Relaxed structures from a DFT study of these cases:
- an O vacancy with added F near the interface of amorphous Al2O3 on monolayer WSe2
- an O vacancy near the interface of amorphous Al2O3 on monolayer WSe2

They can include metastable forms and reference structures, such as a clean host or a free molecule. Learned potentials proposed many of the starting structures, and made any amorphous part.

A periodic cell (Al64FH8O99Se32W16, charge -1), relaxed in r2SCAN+rVV10:
220
Lattice="13.1978 0 0 0 11.4296 0 0 0 19.3007" pbc="T T T"
Se 4.203 1.616 1.51
Se 7.513 1.616 1.487
Se 10.819 1.577 1.543
Se 2.555 4.463 1.5
Se 5.862 4.459 1.484
Se 9.141 4.475 1.495
Se 12.469 4.478 1.495
Se 0.914 7.349 1.494
Se 4.213 7.319 1.475
Se 7.506 7.327 1.455
Se 10.813 7.351 1.487
Se 2.558 10.197 1.486
Se 5.856 10.188 1.464
Se 9.171 10.208 1.463
Se 12.447 10.217 1.506
Se 0.939 1.587 1.581
W 10.812 3.527 3.123
W 5.866 6.369 3.141
W 9.15 6.39 3.137
W 4.21 9.228 3.134
W 7.518 9.235 3.108
W 2.584 0.643 3.196
W 5.865 0.653 3.152
W 9.161 0.652 3.176
W 12.444 0.654 3.23
W 0.908 3.531 3.188
W 4.215 3.53 3.169
W 7.511 3.521 3.16
W 2.571 6.372 3.15
W 12.456 6.384 3.154
W 0.912 9.258 3.151
W 10.793 9.254 3.17
Se 4.235 1.618 4.837
Se 7.497 1.616 4.833
Se 2.563 4.481 4.843
Se 5.871 4.481 4.832
Se 9.167 4.477 4.806
Se 12.439 4.478 4.836
Se 0.915 7.34 4.795
Se 4.225 7.329 4.8
Se 7.512 7.342 4.802
Se 10.797 7.327 4.82
Se 2.581 10.159 4.832
Se 5.868 10.172 4.798
Se 0.928 1.621 4.86
Se 10.778 1.579 4.908
Se 9.18 10.218 4.854
Se 12.415 10.183 4.887
Al 10.51 0.123 7.046
H 1.262 7.558 7.029
H 1.589 11.052 7.2
H 9.453 6.108 7.477
O 12.125 0.41 7.793
H 7.188 7.992 7.799
O 6.808 8.899 7.837
F 9.339 1.322 7.9
O 9.523 10.242 7.914
O 1.366 10.427 7.901
O 1.299 1.94 7.997
O 9.367 5.313 8.009
O 1.206 7.531 8.008
O 4.088 7.208 8.141
O 6.749 5.916 8.191
O 6.682 0.154 8.309
O 7.034 3.15 8.289
O 11.896 5.971 8.32
O 12.013 8.903 8.309
O 4.262 1.655 8.417
O 11.71 3.218 8.375
Al 12.836 1.971 8.506
O 4.293 4.434 8.545
Al 5.13 8.624 8.549
Al 7.816 10.304 8.465
O 4.171 10.078 8.617
Al 5.333 3.035 8.723
Al 12.735 7.34 8.725
Al 12.882 10.458 8.726
Al 10.885 4.652 8.84
Al 7.864 4.755 8.829
Al 5.229 6.02 8.939
Al 5.07 0.157 8.989
Al 8.278 2.127 9.037
Al 2.575 7.133 9.037
Al 2.563 1.755 9.099
Al 10.522 9.443 9.158
Al 2.364 10.082 9.401
O 9.262 3.507 9.534
O 2.129 5.641 9.811
O 5.754 7.75 9.907
O 11.457 10.712 9.942
O 9.801 8.101 9.967
O 2.676 0.257 10.081
Al 3.404 4.426 10.147
O 0.698 9.856 10.093
O 2.83 8.444 10.226
O 8.241 10.186 10.188
O 13.068 1.528 10.285
O 2.412 2.96 10.437
O 7.781 1.433 10.544
O 5.374 3.037 10.52
O 13.166 7.247 10.495
O 5.108 0.35 10.739
O 7.527 4.802 10.672
O 10.589 5.31 10.682
O 4.763 5.571 10.664
Al 0.87 5.791 11.123
Al 11.899 0.486 11.223
Al 9.174 4.226 11.244
Al 8.534 8.721 11.223
O 13.178 4.242 11.284
Al 10.7 7.061 11.326
Al 8.54 0.03 11.485
Al 6.181 1.58 11.483
Al 0.816 2.581 11.52
Al 13.101 9.051 11.457
Al 5.936 4.471 11.584
Al 5.704 7.486 11.593
Al 3.507 0.359 11.701
O 10.184 0.703 11.745
O 11.43 8.621 11.898
O 9.052 7.203 12.014
Al 2.923 8.42 12.024
O 6.872 8.707 12.092
O 10.367 3.247 12.173
Al 11.649 4.496 12.203
O 1.968 5.973 12.441
O 3.579 10.101 12.433
O 12.599 10.627 12.37
O 7.052 0.254 12.554
O 1.831 0.739 12.606
O 6.38 6.127 12.641
O 1.255 8.637 12.599
O 9.043 9.865 12.56
O 12.512 1.643 12.717
O 6.577 3.038 12.657
O 11.636 6.241 12.704
O 4.313 7.545 12.677
O 4.243 1.641 12.823
O 4.472 4.507 13.037
O 1.725 3.226 13.068
O 8.688 4.876 13.14
Al 8.045 6.503 13.187
Al 10.801 9.794 13.18
Al 10.533 1.71 13.283
Al 0.285 0.298 13.555
Al 2.562 4.876 13.694
Al 7.326 9.408 13.691
O 8.685 1.991 13.84
Al 4.952 6.192 13.824
Al 2.687 1.72 13.919
Al 5.146 2.951 13.914
Al 7.901 3.552 13.93
O 12.145 4.061 13.851
O 10.755 11.305 14.139
Al 7.463 0.787 14.163
Al 3.901 10.143 14.17
Al 11.758 6.877 14.33
Al 1.129 8.772 14.341
Al 0.411 3.32 14.385
O 7.838 7.781 14.397
O 10.914 8.482 14.479
O 5.54 9.729 14.658
O 3.499 5.955 14.822
O 0.458 10.345 14.793
O 7.881 10.662 14.836
O 3.292 0.221 14.911
O 6.087 1.58 14.948
O 0.913 1.656 14.906
O 6.486 4.099 14.867
O 2.832 8.878 14.893
O 10.923 2.124 15.036
O 3.611 2.965 14.96
O 1.349 4.693 15.029
O 0.164 7.448 15.002
Al 11.152 3.867 15.351
O 11.047 5.75 15.505
O 5.782 6.704 15.485
Al 10.612 0.466 15.815
O 9.332 3.999 15.911
Al 7.51 7.419 16.147
O 12.738 3.429 16.248
Al 10.52 8.744 16.217
Al 4.308 6.203 16.347
Al 5.723 9.943 16.444
O 8.915 1.01 16.469
O 12.225 0.357 16.611
Al 6.539 4.512 16.571
O 9.347 7.51 16.586
O 9.886 10.285 16.613
Al 0.16 10.395 16.619
Al 8.198 10.725 16.598
Al 3.172 0.297 16.684
Al 6.028 1.562 16.726
Al 0.289 1.703 16.738
Al 3.547 3.245 16.715
Al 0.828 4.611 16.705
Al 9.605 5.742 16.701
Al 2.98 8.751 16.712
Al 0.15 7.616 16.834
O 7.71 5.766 16.923
O 7.129 9.006 16.858
Al 8.892 2.65 17.021
O 4.754 4.57 16.998
O 12.113 8.873 16.97
O 4.031 10.165 17.011
O 1.478 0.306 17.146
O 1.304 8.98 17.073
O 6.548 11.381 17.114
O 4.281 1.657 17.178
O 7.082 2.917 17.257
O 1.918 3.333 17.306
O 3.658 7.361 17.376
O 0.356 6.059 17.494
O 10.162 2.76 18.201
O 10.48 5.339 18.172
H 11.4 5.633 18.203
H 11.685 2.253 18.319
O 12.687 2.081 18.414
H 10.357 3.722 18.377
H 13.037 2.815 18.94

A periodic cell (Al64FH8O99Se32W16, charge +1), relaxed in r2SCAN+rVV10:
220
Lattice="13.1978 0 0 0 11.4296 0 0 0 19.3007" pbc="T T T"
Se 3.795 6.519 1.546
Se 0.518 0.807 1.608
Se 3.797 0.822 1.567
Se 7.106 0.834 1.574
Se 10.408 0.842 1.639
Se 2.138 3.674 1.579
Se 5.453 3.672 1.577
Se 8.752 3.7 1.607
Se 12.032 3.722 1.648
Se 0.482 6.537 1.585
Se 7.106 6.531 1.564
Se 10.395 6.567 1.624
Se 2.143 9.391 1.565
Se 5.449 9.398 1.55
Se 8.754 9.403 1.572
Se 12.047 9.403 1.583
W 3.796 2.724 3.243
W 2.151 5.583 3.235
W 5.446 5.587 3.231
W 0.499 8.438 3.246
W 3.802 8.423 3.211
W 7.092 8.44 3.223
W 2.169 11.292 3.25
W 5.449 11.304 3.232
W 0.504 2.731 3.27
W 7.104 2.732 3.258
W 10.392 2.775 3.29
W 8.74 5.602 3.27
W 12.048 5.613 3.291
W 10.398 8.467 3.266
W 8.718 11.287 3.256
W 12.088 11.284 3.268
Se 0.538 0.824 4.916
Se 3.81 0.823 4.914
Se 7.077 0.826 4.918
Se 10.4 0.815 4.886
Se 2.16 3.689 4.922
Se 5.44 3.687 4.91
Se 8.725 3.706 4.948
Se 0.52 6.538 4.924
Se 3.799 6.53 4.893
Se 7.075 6.553 4.909
Se 10.389 6.568 4.94
Se 2.175 9.37 4.891
Se 5.432 9.387 4.881
Se 8.715 9.378 4.906
Se 12.064 9.388 4.932
Se 12.063 3.704 4.957
H 1.38 8.358 7.158
H 1.634 0.007 7.281
Al 10.568 0.527 7.331
H 9.563 6.316 7.466
O 12.253 0.663 7.704
O 6.924 9.094 7.85
O 9.618 10.539 7.821
O 1.444 10.671 7.847
F 9.368 1.675 7.866
O 1.418 2.14 7.915
H 7.273 8.169 7.895
O 9.457 5.502 7.966
O 1.28 7.819 7.957
O 4.177 7.454 8.084
O 6.849 6.191 8.197
O 6.763 0.36 8.275
O 7.114 3.416 8.28
O 11.767 3.397 8.332
O 11.999 6.163 8.265
O 12.079 9.134 8.289
O 4.362 1.897 8.372
Al 7.896 10.522 8.44
Al 12.976 2.228 8.483
O 4.381 4.684 8.518
Al 5.209 8.867 8.518
O 4.246 10.319 8.559
Al 5.413 3.284 8.717
Al 12.805 7.555 8.685
Al 12.966 10.681 8.697
Al 10.975 4.86 8.829
Al 7.953 5.018 8.833
Al 5.312 6.273 8.931
Al 5.151 0.39 8.953
Al 2.659 7.388 8.977
Al 2.67 1.998 9.058
Al 8.319 2.416 9.091
Al 10.58 9.682 9.138
Al 2.448 10.321 9.373
O 9.36 3.743 9.547
O 2.19 5.895 9.732
O 11.506 11.02 9.832
O 5.799 7.987 9.887
O 9.893 8.301 9.905
O 2.768 0.496 10.035
Al 3.466 4.692 10.112
O 0.772 10.082 10.052
O 8.437 10.412 10.127
O 13.19 1.747 10.229
O 2.918 8.686 10.181
O 2.497 3.206 10.38
O 7.854 1.633 10.539
O 5.476 3.252 10.503
O 0.035 7.458 10.455
O 10.704 5.533 10.648
O 4.843 5.793 10.645
O 5.2 0.555 10.699
O 7.622 5.037 10.661
Al 0.962 6.012 11.086
Al 12.005 0.726 11.189
O 0.088 4.453 11.25
Al 8.662 8.933 11.195
Al 9.281 4.476 11.253
Al 10.829 7.274 11.29
Al 0.014 9.259 11.428
Al 8.652 0.251 11.473
Al 6.242 1.784 11.491
Al 0.93 2.794 11.504
Al 6.019 4.691 11.57
Al 5.815 7.719 11.574
Al 3.609 0.573 11.664
O 10.293 0.938 11.712
O 11.523 8.861 11.827
O 9.181 7.415 11.982
Al 3.039 8.642 11.981
O 6.999 8.935 12.041
O 10.481 3.477 12.159
Al 11.773 4.707 12.193
O 12.714 10.851 12.305
O 2.106 6.159 12.372
O 3.683 10.319 12.392
O 7.154 0.453 12.539
O 9.161 10.088 12.521
O 1.952 0.966 12.559
O 6.689 3.253 12.633
O 6.491 6.36 12.613
O 1.366 8.833 12.555
O 12.642 1.866 12.659
O 11.768 6.46 12.671
O 4.423 7.775 12.653
O 4.384 1.853 12.778
O 1.856 3.439 13.039
O 4.603 4.727 13.025
O 8.799 5.093 13.117
Al 8.162 6.727 13.157
Al 10.909 10.001 13.15
Al 10.644 1.932 13.26
Al 0.404 0.508 13.507
Al 2.691 5.095 13.664
Al 7.431 9.629 13.659
O 8.806 2.199 13.813
O 12.275 4.272 13.838
Al 5.071 6.426 13.805
Al 2.818 1.934 13.883
Al 5.275 3.17 13.906
Al 8.006 3.753 13.88
O 10.883 0.084 14.1
Al 7.583 0.994 14.144
Al 4.026 10.351 14.128
Al 11.884 7.072 14.308
Al 1.256 8.972 14.301
Al 0.547 3.533 14.359
O 7.969 8.006 14.362
O 11.04 8.682 14.436
O 5.668 9.938 14.615
O 0.578 10.547 14.738
O 3.623 6.172 14.807
O 8.009 10.869 14.805
O 3.421 0.434 14.864
O 6.211 1.788 14.931
O 1.029 1.857 14.862
O 3.739 3.17 14.938
O 6.625 4.296 14.855
O 2.958 9.087 14.851
O 11.063 2.324 15.009
O 1.474 4.906 14.999
O 0.294 7.645 14.961
Al 11.293 4.065 15.35
O 5.914 6.927 15.446
O 11.184 5.95 15.495
Al 10.735 0.659 15.781
O 9.501 4.183 15.957
Al 7.643 7.62 16.111
O 12.886 3.617 16.246
Al 10.648 8.938 16.179
Al 4.455 6.413 16.328
O 9.046 1.203 16.442
Al 5.852 10.141 16.405
Al 3.307 0.509 16.637
O 12.345 0.54 16.584
Al 6.694 4.694 16.559
O 9.484 7.699 16.567
O 10.014 10.476 16.583
Al 0.289 10.582 16.566
Al 8.325 10.917 16.563
Al 6.166 1.76 16.709
Al 0.398 1.873 16.675
Al 3.7 3.463 16.694
Al 0.977 4.822 16.682
Al 9.741 5.928 16.696
Al 3.114 8.952 16.669
Al 0.279 7.811 16.787
O 7.26 9.206 16.826
O 7.842 5.968 16.899
O 12.243 9.07 16.929
Al 9.05 2.827 17.041
O 4.914 4.781 16.98
O 1.435 9.175 17.028
O 4.159 10.373 16.968
O 6.678 0.145 17.092
O 1.61 0.505 17.093
O 4.416 1.863 17.162
O 7.23 3.103 17.265
O 2.095 3.603 17.315
O 3.814 7.581 17.358
O 0.483 6.265 17.472
O 10.603 5.475 18.169
H 11.514 5.793 18.208
O 10.313 2.865 18.258
O 12.915 2.223 18.416
H 11.915 2.401 18.371
H 10.509 3.826 18.415
H 0.12 2.961 18.894

A periodic cell (Al64FH8O99Se32W16, charge +1), relaxed in r2SCAN+rVV10:
220
Lattice="13.1978 0 0 0 11.4296 0 0 0 19.3007" pbc="T T T"
Se 4.131 6.742 1.529
Se 2.469 9.625 1.544
Se 5.785 9.623 1.534
Se 0.835 1.036 1.617
Se 4.122 1.052 1.556
Se 7.445 1.057 1.574
Se 10.729 1.058 1.647
Se 2.466 3.896 1.568
Se 5.783 3.897 1.567
Se 9.075 3.923 1.615
Se 12.36 3.936 1.64
Se 0.814 6.766 1.58
Se 7.445 6.758 1.558
Se 10.726 6.792 1.612
Se 9.089 9.636 1.584
Se 12.367 9.645 1.589
W 2.496 0.089 3.24
W 5.774 0.099 3.215
W 4.123 2.954 3.234
W 2.492 5.804 3.221
W 5.78 5.812 3.22
W 0.831 8.681 3.232
W 4.13 8.653 3.186
W 7.423 8.666 3.219
W 9.057 0.094 3.274
W 12.395 0.093 3.29
W 0.838 2.958 3.271
W 7.423 2.955 3.255
W 10.715 2.979 3.294
W 9.074 5.827 3.266
W 12.369 5.833 3.278
W 10.73 8.686 3.271
Se 0.864 1.049 4.925
Se 4.139 1.048 4.899
Se 7.39 1.046 4.913
Se 10.715 1.054 4.945
Se 2.493 3.915 4.919
Se 5.763 3.917 4.904
Se 9.048 3.923 4.938
Se 12.389 3.924 4.949
Se 0.856 6.771 4.883
Se 4.136 6.763 4.873
Se 7.405 6.778 4.904
Se 10.719 6.785 4.944
Se 2.511 9.596 4.875
Se 5.752 9.614 4.859
Se 9.046 9.604 4.916
Se 12.397 9.616 4.934
H 1.238 7.506 7.038
H 1.703 11.063 7.087
H 9.509 6.141 7.396
Al 10.683 1.057 7.631
F 9.062 1.789 7.643
O 12.373 0.502 7.702
H 7.33 8.398 7.823
O 6.907 9.282 7.836
O 1.478 10.489 7.829
O 1.393 2.279 7.948
O 9.372 5.341 7.912
O 1.157 7.548 8.008
O 9.664 10.851 7.959
O 4.117 7.482 8.097
O 11.396 2.792 8.207
O 6.783 6.138 8.156
O 6.936 3.419 8.287
O 11.991 5.745 8.315
O 11.997 8.921 8.274
O 6.824 0.605 8.385
O 4.285 1.908 8.393
Al 12.993 2.047 8.496
Al 5.199 8.883 8.516
Al 7.925 10.685 8.453
O 4.263 4.741 8.568
O 4.284 10.358 8.571
Al 12.968 10.462 8.612
Al 5.264 3.334 8.736
Al 12.658 7.272 8.687
Al 10.775 4.553 8.813
Al 7.848 4.944 8.814
Al 5.266 6.291 8.912
Al 5.137 0.444 8.975
Al 8.024 2.253 9.02
Al 2.603 7.318 9.013
Al 2.606 2.001 9.104
Al 10.555 9.685 9.07
Al 2.438 10.271 9.369
O 9.221 3.586 9.505
O 5.838 7.979 9.834
O 11.569 10.907 9.828
O 2.188 5.865 9.879
O 9.789 8.346 9.864
O 2.674 0.463 10.031
O 0.756 9.933 10.004
Al 3.479 4.653 10.249
O 2.918 8.653 10.173
O 8.25 10.429 10.164
O 13.132 1.732 10.255
O 2.445 3.172 10.457
O 5.271 3.328 10.54
O 13.04 7.309 10.462
O 7.739 1.687 10.635
O 7.544 4.973 10.647
O 10.571 5.418 10.619
O 5.105 0.583 10.713
O 4.851 5.876 10.672
Al 0.868 5.937 11.135
Al 8.517 8.902 11.149
Al 11.961 0.64 11.183
Al 9.167 4.349 11.232
O 13.183 4.378 11.266
Al 10.737 7.213 11.265
Al 13.115 9.227 11.407
Al 8.526 0.237 11.499
Al 0.874 2.747 11.541
Al 5.701 7.597 11.516
Al 6.122 1.772 11.577
Al 5.971 4.688 11.606
Al 3.509 0.562 11.669
O 10.221 0.834 11.676
O 9.069 7.369 11.912
O 11.433 8.807 11.856
Al 2.966 8.636 11.977
O 6.869 8.841 12.038
O 10.387 3.38 12.141
Al 11.657 4.631 12.192
O 12.724 10.808 12.26
O 3.584 10.307 12.396
O 1.937 6.104 12.473
O 1.278 8.763 12.522
O 9.013 10.019 12.525
O 7.027 0.404 12.572
O 1.867 0.966 12.556
O 6.406 6.293 12.642
O 4.326 7.731 12.637
O 12.531 1.79 12.68
O 6.59 3.24 12.658
O 11.605 6.377 12.672
O 4.31 1.827 12.797
O 4.483 4.705 13.028
O 1.757 3.4 13.088
O 8.715 5.035 13.109
Al 8.087 6.679 13.126
Al 10.567 1.842 13.235
Al 10.729 9.885 13.168
Al 0.323 0.447 13.506
Al 7.314 9.557 13.638
Al 2.575 5.051 13.724
O 8.708 2.13 13.787
O 12.168 4.207 13.846
Al 4.961 6.405 13.813
Al 2.728 1.905 13.905
Al 5.186 3.158 13.934
Al 7.948 3.71 13.932
Al 3.915 10.309 14.137
O 10.78 11.417 14.076
Al 7.487 0.933 14.175
Al 11.753 6.984 14.31
Al 1.143 8.888 14.272
Al 0.44 3.479 14.394
O 7.88 7.938 14.354
O 10.893 8.585 14.449
O 5.547 9.874 14.622
O 0.478 10.47 14.725
O 3.521 6.135 14.832
O 2.843 9.031 14.838
O 7.892 10.788 14.804
O 3.312 0.394 14.869
O 6.112 1.742 14.947
O 0.924 1.795 14.878
O 6.527 4.245 14.877
O 0.166 7.573 14.948
O 10.953 2.238 14.999
O 3.644 3.14 14.961
O 1.366 4.842 15.059
Al 11.172 3.98 15.345
O 11.056 5.862 15.508
O 5.806 6.892 15.455
Al 10.614 0.572 15.758
O 9.347 4.096 15.905
Al 7.528 7.553 16.1
Al 10.525 8.86 16.192
O 12.763 3.537 16.265
Al 4.359 6.364 16.348
O 8.912 1.126 16.4
Al 5.731 10.068 16.409
Al 3.184 0.449 16.645
O 12.223 0.448 16.561
Al 6.581 4.621 16.585
O 9.364 7.625 16.583
O 9.894 10.406 16.581
Al 0.174 10.498 16.552
Al 8.2 10.831 16.559
Al 6.044 1.688 16.72
Al 0.261 1.784 16.681
Al 3.584 3.412 16.724
Al 0.85 4.744 16.732
Al 9.607 5.854 16.696
Al 2.996 8.889 16.658
Al 0.158 7.733 16.78
O 7.148 9.139 16.825
O 7.723 5.899 16.904
O 12.125 8.995 16.923
Al 8.92 2.742 17.016
O 4.805 4.728 17.002
O 1.317 9.093 17.02
O 4.036 10.314 16.962
O 6.558 0.073 17.099
O 1.485 0.427 17.096
O 4.295 1.802 17.172
O 7.113 3.028 17.282
O 1.985 3.543 17.362
O 3.71 7.535 17.369
O 0.335 6.196 17.492
O 10.193 2.782 18.215
O 10.441 5.385 18.18
H 11.353 5.703 18.223
H 11.746 2.285 18.349
O 12.746 2.103 18.42
H 10.38 3.744 18.389
H 13.12 2.847 18.914

A periodic cell (Al64FH8O99Se32W16, net moment 1 μB), relaxed in r2SCAN+rVV10:
220
Lattice="13.1978 0 0 0 11.4296 0 0 0 19.3007" pbc="T T T"
Se 4.035 1.355 1.534
Se 7.349 1.363 1.511
Se 2.389 4.204 1.531
Se 5.692 4.203 1.516
Se 8.98 4.23 1.519
Se 12.306 4.236 1.544
Se 0.747 7.088 1.53
Se 4.044 7.058 1.499
Se 7.345 7.067 1.489
Se 10.649 7.096 1.527
Se 2.391 9.937 1.52
Se 5.689 9.935 1.491
Se 9.002 9.941 1.505
Se 12.295 9.952 1.532
Se 0.779 1.327 1.601
Se 10.661 1.341 1.567
W 2.42 0.387 3.228
W 5.699 0.404 3.179
W 8.985 0.402 3.194
W 12.301 0.391 3.241
W 0.749 3.265 3.223
W 4.045 3.264 3.199
W 7.347 3.264 3.186
W 10.639 3.29 3.162
W 2.407 6.113 3.182
W 5.7 6.116 3.17
W 8.989 6.134 3.177
W 12.29 6.135 3.198
W 0.747 8.992 3.192
W 4.049 8.966 3.161
W 7.336 8.972 3.15
W 10.646 8.989 3.196
Se 8.99 4.224 4.847
Se 0.755 7.075 4.838
Se 4.058 7.068 4.832
Se 7.339 7.081 4.836
Se 5.692 9.92 4.827
Se 8.973 9.925 4.835
Se 10.623 1.327 4.903
Se 0.764 1.357 4.888
Se 4.069 1.358 4.87
Se 7.332 1.362 4.858
Se 2.402 4.221 4.876
Se 5.702 4.222 4.855
Se 12.28 4.225 4.872
Se 10.632 7.08 4.862
Se 2.423 9.895 4.859
Se 12.276 9.924 4.897
H 1.306 7.602 7.038
Al 10.54 0.272 7.177
H 1.571 11.352 7.345
H 9.52 6.187 7.478
O 12.185 0.499 7.765
O 6.866 8.95 7.842
F 9.372 1.448 7.893
H 7.229 8.033 7.852
O 9.572 10.349 7.891
O 1.399 10.566 7.887
O 1.365 1.993 7.972
O 9.425 5.38 7.991
O 1.255 7.646 8.011
O 4.136 7.287 8.132
O 6.804 6.007 8.19
O 6.72 0.21 8.29
O 7.083 3.238 8.288
O 11.963 6.034 8.297
O 12.046 8.977 8.306
O 4.315 1.736 8.409
O 11.754 3.279 8.356
Al 12.906 2.058 8.507
O 4.344 4.517 8.543
Al 5.173 8.705 8.548
Al 7.854 10.367 8.462
O 4.209 10.157 8.597
Al 5.382 3.118 8.727
Al 12.778 7.414 8.726
Al 12.926 10.527 8.722
Al 10.943 4.725 8.837
Al 7.919 4.846 8.83
Al 5.28 6.103 8.941
Al 5.112 0.231 8.979
Al 2.626 7.217 9.036
Al 2.622 1.838 9.098
Al 8.313 2.23 9.066
Al 10.558 9.52 9.16
Al 2.402 10.164 9.386
O 9.318 3.589 9.539
O 2.175 5.722 9.798
O 5.794 7.828 9.904
O 11.491 10.815 9.908
O 9.847 8.165 9.952
O 2.723 0.334 10.073
Al 3.451 4.512 10.148
O 0.737 9.911 10.078
O 2.881 8.53 10.218
O 8.32 10.256 10.171
O 13.128 1.598 10.27
O 2.458 3.042 10.426
O 7.821 1.495 10.543
O 5.425 3.109 10.52
O 0.008 7.31 10.493
O 5.155 0.416 10.728
O 7.579 4.879 10.669
O 10.65 5.385 10.671
O 4.815 5.647 10.663
Al 0.921 5.856 11.12
Al 11.952 0.562 11.219
Al 8.589 8.787 11.22
O 0.032 4.306 11.28
Al 9.231 4.312 11.251
Al 10.759 7.128 11.324
Al 8.594 0.098 11.486
Al 6.218 1.644 11.49
Al 0.87 2.645 11.526
Al 13.158 9.114 11.457
Al 5.986 4.543 11.585
Al 5.756 7.555 11.591
Al 3.559 0.427 11.695
O 10.236 0.779 11.737
O 11.479 8.697 11.88
O 9.109 7.268 12.008
Al 2.983 8.501 12.016
O 6.928 8.777 12.083
O 10.422 3.322 12.171
Al 11.709 4.562 12.209
O 12.66 10.698 12.349
O 2.026 6.024 12.431
O 3.634 10.174 12.43
O 9.098 9.934 12.55
O 7.102 0.319 12.552
O 1.887 0.811 12.597
O 6.434 6.198 12.638
O 1.312 8.697 12.592
O 12.572 1.713 12.702
O 6.631 3.106 12.652
O 11.688 6.308 12.705
O 4.365 7.617 12.673
O 4.306 1.708 12.813
O 4.531 4.575 13.038
O 1.783 3.289 13.069
O 8.742 4.944 13.137
Al 8.1 6.573 13.184
Al 10.85 9.853 13.178
Al 10.585 1.78 13.28
Al 0.34 0.362 13.547
Al 2.619 4.941 13.695
Al 7.371 9.473 13.69
O 8.742 2.055 13.836
Al 5.004 6.265 13.822
Al 2.746 1.786 13.914
Al 5.204 3.019 13.915
Al 7.949 3.613 13.913
O 12.204 4.127 13.857
O 10.815 11.367 14.129
Al 7.518 0.85 14.161
Al 3.958 10.209 14.167
Al 11.814 6.932 14.336
Al 1.187 8.829 14.335
Al 0.471 3.383 14.387
O 7.898 7.85 14.393
O 10.969 8.539 14.472
O 5.596 9.793 14.654
O 3.554 6.023 14.824
O 0.512 10.402 14.782
O 7.938 10.725 14.829
O 3.347 0.289 14.905
O 6.143 1.642 14.946
O 0.963 1.714 14.901
O 6.548 4.156 14.868
O 2.889 8.943 14.888
O 10.985 2.183 15.033
O 3.669 3.029 14.958
O 1.406 4.754 15.032
O 0.223 7.504 14.996
Al 11.213 3.926 15.36
O 11.111 5.81 15.523
O 5.841 6.771 15.475
Al 10.666 0.52 15.807
O 9.406 4.054 15.939
Al 7.566 7.478 16.142
Al 10.575 8.798 16.212
O 12.799 3.484 16.259
Al 4.373 6.269 16.345
Al 5.777 10.001 16.442
O 8.972 1.066 16.465
O 12.276 0.406 16.61
Al 6.602 4.564 16.571
O 9.405 7.564 16.59
O 9.941 10.339 16.609
Al 0.216 10.447 16.607
Al 8.253 10.781 16.59
Al 3.227 0.364 16.678
Al 6.086 1.62 16.724
Al 0.332 1.752 16.729
Al 3.609 3.312 16.713
Al 0.891 4.671 16.709
Al 9.659 5.795 16.714
Al 3.038 8.813 16.705
Al 0.207 7.669 16.826
O 7.763 5.825 16.924
O 7.185 9.065 16.855
Al 8.954 2.7 17.032
O 4.819 4.635 16.997
O 12.168 8.926 16.965
O 4.085 10.231 17.007
O 6.605 0.009 17.115
O 1.531 0.365 17.142
O 1.361 9.034 17.068
O 4.339 1.721 17.18
O 7.143 2.971 17.266
O 1.988 3.408 17.319
O 3.733 7.433 17.377
O 0.415 6.117 17.5
O 10.214 2.786 18.235
O 10.504 5.375 18.204
H 11.422 5.674 18.241
H 11.733 2.292 18.33
O 12.739 2.124 18.422
H 10.403 3.749 18.405
H 13.084 2.881 18.918
